Computed values

formula & symmetry & case & theory & result \\
\hline
Ba$_{3}$TiSn$_{2}$O$_{9}$ & P$\bar{3}$m1, #164 & - & r²SCAN & calculated maximum gap around the Fermi energy 3.293 eV; calculated ε(lowest unoccupied) − ε(highest occupied) 3.293 eV \\
(010)-oriented Pd$_{3}$Ag$_{2}$Sn surface & Cmmm, #65 & 12.3 Å slab & r²SCAN+SOC & γ$_{surf}$ 1.25 J/m2 \\